DFT results

When MnI(H$_2$O)$_5$⁺ (aq) (high-spin octahedral, S = 5/2) is calculated with B3LYP-D4/C-PCM with no outer waters, the O-H bond length of the most positive H is 0.971 Å, the zero-point energy is 315.4 kJ/mol and the coordination number of Mn is 6.

When aqueous [Fe(CN)2(H2O)4]⁺ (octahedral, doublet, ligand bound by 2 C; ligand, in any protonation state: cyanide) is calculated with B3LYP-D4/C-PCM with no outer waters, the O-H bond length of the most positive H is 0.973 Å, the zero-point energy is 313.6 kJ/mol and the coordination number of Fe is 6.

When [RuO(C$_2$O$_4$)(H$_2$O)$_3$] dissolved in water (octahedral, triplet, ligand bound by 2 carboxyl O; ligand, in any protonation state: oxalate) is calculated with B3LYP-D4/C-PCM with no outer waters, the O-H bond length of the most positive H is 0.973 Å, the zero-point energy is 277.5 kJ/mol and the coordination number of Ru is 6.

We ran B3LYP-D4/C-PCM with no outer waters on Cr(H$_3$SiO$_4$)(OH)(H$_2$O)$_4$⁺ (aq) (octahedral, quartet, ligand bound by 1 O, protonated at O ×3; ligand, in any protonation state: silicate) and found that its O-H bond length of the most positive H is 0.973 Å, its zero-point energy is 425.9 kJ/mol and its coordination number of Cr is 6.

When [Ce(C$_6$H$_5$O$_7$)(OH)(H$_2$O)$_4$] dissolved in water (square antiprismatic, singlet, ligand bound by 1 alcohol O and 2 carboxyl O, protonated at carboxyl O; ligand, in any protonation state: citrate) is calculated with B3LYP-D4/C-PCM with no outer waters, the O-H bond length of the most positive H is 0.971 Å, the zero-point energy is 586.5 kJ/mol and the coordination number of Ce is 8.

When aqueous [Y(C2H4NO2)(OH)(H2O)5]⁺ (dodecahedral, singlet, ligand bound by 1 amine N and 1 carboxyl O; ligand, in any protonation state: glycinate) is calculated with B3LYP-D4/C-PCM with no outer waters, the O-H bond length of the most positive H is 0.970 Å, the zero-point energy is 526.5 kJ/mol and the coordination number of Y is 8.

When [TiCl$_3$(OH)(H$_2$O)$_2$]− in water (six-coordinate octahedral, total spin 1/2) is calculated with B3LYP-D4/C-PCM with no outer waters, the O-H bond length of the most positive H is 0.971 Å, the zero-point energy is 167.4 kJ/mol and the coordination number of Ti is 6.

When La(H$_3$SiO$_4$)(OH)(H$_2$O)$_6$⁺ (aq) (square antiprismatic, singlet, ligand bound by 1 O, protonated at O ×3; ligand, in any protonation state: silicate) is calculated with B3LYP-D4/C-PCM with no outer waters, the O-H bond length of the most positive H is 0.970 Å, the zero-point energy is 524.9 kJ/mol and the coordination number of La is 8.